Cr1 Cu2 Li2 Te4 (C2/m) by HSE → theoretical band gap 0.00 eV